Computed values

At the DFT-HSE06 level, a regular Si-O bond near the interface of SiO2 on the polar faces of 4H-SiC (model 3) (0.2 Å into the amorphous SiO2 from interface 1, the Si face, (0001), of 4H-SiC against SiO2, total charge 0, reaction: Si-O + NH3 → Si-NH2 + H-O) (remark: one path at one site in one model; the bonds that change differ from those named; not checked against measurements) shows a forward barrier height of 2.08 eV, a reverse barrier of 1.07 eV and an energy of reaction (final minus initial state) of 1.00 eV.
According to HISS, a Si DB with three O nearest neighbours near the Si(001)/SiO2 interface (model #3) (3.6 Å into the amorphous SiO2 from interface 2, total charge 0, reaction: Si-H + NH3 → Si-NH2 + H2) (remark: one path at one site in one model; an end point may not be fully relaxed; the reactants have a lower arrangement; not checked against measurements) has a forward barrier height of 1.57 eV.